Computed values

ωB97X-D3(BJ) predicts that the MoCl5···PH3 precursor complex on the gas-phase protolysis pathway to Mo(PH2)Cl4 + HCl (S = 1/2) has an entropy at 298 K and 1 bar relative to the separated reactants of -161.4 J/(mol K), a total Hirshfeld charge on the first reactant's atoms of -0.25 e and a net spin population on the first reactant's atoms of 1.00. r2SCAN meta-GGA predicts that indium monoarsenide [F-43m] (pulled along [100] under a steady isostatic pressure of 8 GPa, otherwise free to deform, stress and strain zeroed after pressurization) (remark: past the first instability in r2SCAN) has a volume change (at 32.5% tensile strain) of 4.5 %. CCSD(T)//ωB97X-D3(BJ) predicts that gaseous Mo(CO)3(NH3) (name: amminetricarbonylmolybdenum) (remark: not checked against measurements) has a vertical ionization energy of 7.54 eV, an adiabatic ionization energy of 7.27 eV, a vertical electron affinity of 0.69 eV, an adiabatic electron affinity of 0.83 eV and an anion vertical detachment energy of 0.86 eV. PBEsol ΔSCF on r²SCAN+rVV10 geometries predicts that a C atom (in C4H13N2Si; bonded to 3 H and N; one of 4 alike) of reacted SiH(NMe2)3 (split into C4H13N2Si (on O) and C2H6N (on Si)) on dried non-crystalline SiO2 with strained, surface-exposed Si and free OH at an areal density of 1.4 nm⁻² (coverage = 0.69/nm2) (remark: not checked against measurements; one small patch, and a learned potential made the glass; the surface is metastable, as it has a lower form; other products may be lower) has a core-level C 1s binding-energy shift (relative to C bonded to 3 H and N in gaseous SiH(NMe2)3) of 0.16 eV. r2SCAN meta-GGA predicts that a Cu(Si) center in zinc-blende Si0.5Ge0.5 [F-43m] (ordered alloy, total magnetic moment 1 μB for q = -2 and 0 μB for q = -3) (remark: one charge would lose its carrier to a band; from an extrapolated curve; such barriers missed their lab check, and real ones can be far lower) has a classical capture barrier from the configuration-coordinate curves (electron capture at charge -2) of 0.10 eV. ωB97M-V//r²SCAN+rVV10 gives the ligand transfer F* + AlCl(CH3)2 → CH3* + AlFCl(CH3), which hands CH3 to a top Zr atom (originally bonded to 6 F; already with 1 CH3 in place of as many F) on (100) surface of β-ZrF4 (surface unit cell of 1.54 nm²) (remark: r2SCAN+rVV10 missed its lab check on barriers; a barrierless path may exist; a higher saddle may lie on the way; a lower path may exist; the barrier may be largely the molecule's release from another site) an activation barrier (from the adsorbed state) of 1.07 eV, a transition-state energy (relative to the separated reactants) of -0.67 eV and a reverse barrier (from the adsorbed products) of 0.22 eV. rev-vdW-DF2 gives CH2CC(O)O adsorbed on the Ir(100) surface a net Bader charge on the adsorbate of -0.75 e, a work function change on adsorption (one adsorbate per 1.19 nm²) of 0.18 eV and a highest harmonic wavenumber of the adsorbate of 3057 cm-1. r2SCAN meta-GGA predicts that the Mn(Ga)–S(N) complex in hexagonal gallium mononitride (spin magnetic moments of 3 and 4 μB in charge states +2 and +1, respectively) (remark: the pair isn't bound at some charges; such values missed their lab check) has an emission width at 0 K (electron capture at charge +2) of 0.41 eV. r²SCAN on HSE06 geometries predicts that the Mg(B)–H(i) complex in h-boron nitride [P6_3/mmc] (at the measured lattice, charge -1, spin 1/2, about Cs symmetry, nucleus: N with 2 B at 1.39 to 1.40 Å and 1 Mg at 1.95 Å, 3.97 Å from the atom with the most spin, mean of 2 alike) (remark: this charge is never the stable one; in a test radical the isotropic part was over 25% off the all-electron value) has an isotropic ¹⁴N hyperfine coupling a of 0.83 MHz and an axial ¹⁴N hyperfine coupling b (A∥ = a + 2b) of 0.19 MHz. LAK on r²SCAN geometries gives ZnO (P63mc) with Pb on 1.39% of the Zn sites (5.9×10²⁰ cm⁻³) (periodic array of neutral dopants, at the undoped r2SCAN lattice, no spin-orbit coupling) (remark: not checked against measurements) a shift of the valence band edge on doping (aligned at the host's cores) of 0.005 eV, a spectral weight kept by the valence band edge of 97 % and a share of the valence band edge on Pb of 0.0 %. r²SCAN ΔSCF on HSE06 geometries predicts that an added P atom (bonded to 3 Si at 2.29 to 2.31 Å; 0.6 Å into the Si from the interface) at a Si dangling bond (backed by three Si, a model of the Pb1 centre) with P in place of the Si (charge 0; 0.6 Å into the Si from the interface) in a stack of Si(001)–SiO2 interface (remark: atoms' shifts narrowly missed their lab check; one small model of the interface) has a core-level P 2p3/2 binding energy (from the valence band maximum of Si, calibrated to one measured line) of 128.65 eV. r2SCAN meta-GGA gives a Rh(Ga) center in 3C-gallium monophosphide (remark: the spin is unsure) a unpaired electrons (charge +2) of 0.0, a unpaired electrons (charge +1) of 1, a unpaired electrons (charge 0) of 0.0 and a local moment on the Rh atom (charge +1, in its PAW sphere) of 0.40 μB. HSE06 on r²SCAN geometries predicts that an In atom (bonded to 6 O; 3.53 Å from the defect) at an O vacancy with one H 2.8 Å away (charge -1; as H on metal; the missing O was bonded to 1 In, 1 Ga and 2 Zn; the metals nearest to the vacant site are Ga at 1.5 Å, In at 1.8 Å, Zn at 2.7 Å, Zn at 2.9 Å and Zn at 3.0 Å) in non-crystalline In–Ga–Zn oxide with [In]:[Ga]:[Zn] = 3:1:2 (remark: such values missed their lab check, which had only other elements; a learned potential made the glass; it may ionize in a larger cell; metals trap two of the electrons, and in HSE06 such forms are almost never as stable as charge +1) has a quadrupole coupling C_Q of ¹¹⁵In of -192 MHz. r2SCAN meta-GGA gives a Ba(In) center in zinc-blende indium monophosphide (net charge -1 e) (remark: its structure depends on the supercell's size) a displacement of Ba from the lattice site of 0.01 Å. r²SCAN+rVV10//rev-vdW-DF2 gives atomic Si adsorbed on Mo(321) precovered with 5.4 Si per nm² (1.11 nm² cell) (remark: the same calculation in rev-vdW-DF2 missed its lab check on clean surfaces) a formation energy (against SiH4(g) and H2(g)) of -0.71 eV and a change in adsorption energy from the clean surface (positive if weaker) of 1.18 eV. harmonic transition-state theory on RPBE//rev-vdW-DF2 gives CH2C(C)C(C)CH2* dissociation to 2 CH2CC* on the Al/Ru termination of RuAl(110) a log10 of the forward rate constant in s⁻¹ (200 °C) of 4.2, a log10 of the forward rate constant in s⁻¹ (300 °C) of 6.0, a log10 of the forward rate constant in s⁻¹ (400 °C) of 7.2 and a log10 of the backward rate constant in s⁻¹ (300 °C, per site at unit coverages) of 8.2. rev-vdW-DF2 with HSE06 band edges gives an Ag(In) center in wurtzite indium mononitride [P6_3mc] (μi = μi(pure element) for every species) (remark: an unsure finite-size correction; not checked against measurements) a formation energy with Fermi level in mid gap of 3.98 eV and a most stable charge with Fermi level in mid gap of 2 e. r²SCAN+rVV10 gives a short-circuited Mo(110)/ZrO2(001)/Mo(110) capacitor with a polar Pca2_1 film (8 cation planes thick, bcc Mo strained to fit the film, abrupt single-domain model, polarization counted from cubic fluorite, with 1/2 O removed and 1/2 N added for each outermost cation at its top interface, polarized toward the top interface, at the interface that the polarization points away from) (remark: not checked against measurements) an areal density of contacts from the film's O to the electrode's Mo of 18.8 per nm², a shortest length of contacts from the film's O to the electrode's Mo of 2.07 Å, a mean length of contacts from the film's O to the electrode's Mo of 2.19 Å, an areal density of contacts from the film's Zr to the electrode's Mo of 27.5 per nm², a shortest length of contacts from the film's Zr to the electrode's Mo of 2.92 Å and a mean length of contacts from the film's Zr to the electrode's Mo of 3.42 Å. rev-vdW-DF2//r²SCAN+rVV10 gives the reaction Ta(NMe2)5 → Ta(NMe2)4* + NMe2* (dissociative adsorption) on pristine anatase TiO2(101) (surface cell area 1.16 nm²) (remark: not checked against measurements) an adsorption energy before reaction (negative if bound) of -1.05 eV, a reaction energy (from the separated reactants to the product) of -1.30 eV and a reaction energy (from the separated reactants to the product, at the best site found) of -2.02 eV. rev-vdW-DF2 gives the band of the antisymmetric Si-C stretch of CH3 bonded to Si (one mode per cell) at the reacting site after the step SiMe3* → SiMe2* + Me* (earlier: SiMe3(NMe2) dissociates at its bond to NMe2) on clean (111) surface of aluminum (1.1 nm² supercell) (remark: such values missed their lab check in r2SCAN+rVV10; the product may have lower forms) a harmonic wavenumber of 619 cm-1. HISS + transition-state theory with a kT/h prefactor predicts that Ge dangling-bond defect of the Ge_2O≡Ge type near the interface of GeO2 on Ge(001) (0.9 Å into the Ge from interface 1, total charge -1, reaction: Ge-H → bare Ge + H in a nearby bond) (remark: one path at one site in one model; more than one step, with one saddle converged; a carrier stays in the bands, so the reacting atoms have another charge; not checked against measurements) has a log10 of the zero-point-corrected forward rate per second (at 125 °C) of -14.9, a log10 of the zero-point-corrected forward rate per second (at 400 °C) of -3.3, a log10 of the zero-point-corrected reverse rate per second (at 125 °C) of 4.0 and a log10 of the zero-point-corrected reverse rate per second (at 400 °C) of 7.9. rev-vdW-DF2//r²SCAN+rVV10 predicts that the etch step (*Ge)SiHF2 → *GeF + SiHF(g) (SiHF leaving) on hydrogen-terminated germanium (111) with one Ge-H bond per top-layer atom (1.25 nm² supercell) (remark: r2SCAN+rVV10 missed its lab check on barriers; the products lie above the transition state; the saddle covers only part of the step; the saddle may be that of another motion) has an activation barrier of 2.60 eV and an overall barrier (largest rise from any state to a later one, desorption included) of 3.31 eV. RPBE on r²SCAN geometries gives Mn migration by the vacancy mechanism in RuSi [Pm-3m] (on Si's site, paired with a vacancy of Si) (remark: not checked against measurements; activation energies built on it missed their lab check) a migration barrier (in all three dimensions) of 2.89 eV and a top of the highest hop in which the guest moves (above the lowest guest-vacancy pair) of 2.89 eV. r2SCAN meta-GGA gives diffusion of interstitial In in niobium(III) nitride [P-6m2] (remark: not checked against measurements) a migration barrier (in all three dimensions) of 2.89 eV and a solution energy at the highest saddle (against bulk In) of 16.95 eV. PBE0-D3(BJ)/SMD//B3LYP-D4 predicts that the aqueous hydrolysis of the germanium model compound Ge(GeH3)(OH)2-GeH3 at the Ge-Ge bond (no additional explicit waters, 1 M etchant, direct pathway without adduct formation) (remark: this method missed its lab check) has a Gibbs energy of the reactant complex relative to the separated reactants (25 °C) of 7.5 kJ/mol, a Gibbs energy of the transition state relative to the separated reactants (Ge-O forms, Ge-Ge breaks and H transfer, 25 °C) of 163.3 kJ/mol and a Gibbs energy of the product complex relative to the separated reactants (25 °C) of 11.7 kJ/mol. r2SCAN meta-GGA predicts that a Se(O) center in beta-gallium sesquioxide (at the O site with 4 Ga neighbors (average distance 2.01 Å), spin moment 1 μB in the +5 charge state and 0 μB in the +4 charge state) (remark: it has rearranged away from the named sites; one charge is never the lowest (negative U); an unsure charge correction; one charge would lose its carrier to a band; the host also self-traps holes; such barriers missed their lab check, and real ones can be far lower) has a classical capture barrier from the configuration-coordinate curves (hole capture at charge +4) of 0.42 eV. HSE06 on r²SCAN+rVV10 geometries predicts that rock-salt Zn0.67Mg0.33O with 2.08% Zr substitution and 2.08% compensating cation vacancies (both per cation site) (relaxed lattice parameters and positions (zero stress), one Zn30Mg16ZrO48 SQS, no configurational averaging) (remark: not checked against measurements) has a highest filled level relative to the wurtzite phase's (aligned at the anions) of 0.09 eV and a lowest empty level relative to the wurtzite phase's (aligned at the anions) of 0.58 eV. HSE06 on r²SCAN+rVV10 geometries predicts that a vacancy of O at the 180° domain wall on (010) in polar orthorhombic (Pca21) HfO2 (with the tetragonal pattern kept and the polar layers in register, at +1% biaxial strain across the polar axis, charge +2, defect at (0.25, 0.75, 0.25) of the non-polar parent's cell, 3-fold O site, one defect per 53 Å² of wall, wall moving with oxygen staying in its cation tetrahedron) (remark: not checked against measurements; the wall slides freely from some places; uncorrected for its images' field, which can attract the wall) has a highest overall climb for the wall to pass the defect (easier direction) of 0.814 eV and a highest overall climb for the wall to pass the defect (harder direction) of 0.836 eV. ωB97X-D3(BJ) predicts that the post-abstraction complex for Ga(CH3)3 + O → Ga(CH2)(CH3)2 + OH (gas phase) (on the triplet surface) has a C-H distance (bond that the reaction breaks) of 3.17 Å, a C-H Mayer bond order (bond that the reaction breaks) of 0.00, a O-H distance (bond that the reaction forms) of 0.96 Å and a O-H Mayer bond order (bond that the reaction forms) of 0.95. r²SCAN+rVV10 predicts that an unsupported (110) nanosheet of 10 cation layers taken from cubic rock-salt AlN (Fm-3m) (2×2 supercell, 5 H2O adsorbed on each surface per 46 Å² cell) (remark: not checked against measurements) has a change from the bulk in the spacing between cation layers 1 and 2 (counted from the surface, mean of both faces) of 1.2 %, a change from the bulk in the spacing between cation layers 2 and 3 (counted from the surface, mean of both faces) of -0.1 %, a change from the bulk in the spacing between cation layers 3 and 4 (counted from the surface, mean of both faces) of 0.2 %, a change from the bulk in the spacing between cation layers 4 and 5 (counted from the surface, mean of both faces) of -0.1 % and a change from the bulk in the spacing between cation layers 5 and 6 (counted from the surface, mean of both faces) of 0.1 %. harmonic transition-state theory on rev-vdW-DF2 gives the reaction Mo(C6H6)2(NH3)* → Mo(C6H6)(NH3)* + C6H6* on Mo/N-terminated β-Mo2N(001) (remark: this method missed its lab check on barriers; an adsorbate's ring lies on the surface, and has nearly left its metal; close to its periodic image, so may depend on the cell's size) a log10 of the backward rate constant in s⁻¹ (300 °C, per site at unit coverages) of 3.1. r²SCAN with HSE06 band edges predicts that an As(In) center in ordered In0.5Al0.5P [P-4m2] has a zero phonon line (electron capture at charge +1) of 1.21 eV, a relaxation energy (electron capture at charge +1) of 0.22 eV, a mean phonon energy (electron capture at charge +1) of 38 meV, a lower bound on the Huang Rhys factor (electron capture at charge +1) of 5.7, a classical barrier to nonradiative capture (electron capture at charge +1) of 1.11 eV and an emission width at 300 K (electron capture at charge +1) of 0.27 eV.